According to harmonic transition-state theory on r²SCAN+rVV10//rev-vdW-DF2, the reaction NH* + O* → OH* + N* on Ru(10-15) (remark: the same calculation in rev-vdW-DF2 missed its lab check on barriers) has a log10 of the forward rate constant in site⁻¹ s⁻¹ at 200 °C and unit coverages of 6.4, a log10 of the forward rate constant in site⁻¹ s⁻¹ at 300 °C and unit coverages of 7.5, a log10 of the forward rate constant in site⁻¹ s⁻¹ at 400 °C and unit coverages of 8.3 and a 300 °C reverse rate constant per site at unit coverages, log10(k/s⁻¹) of 7.9.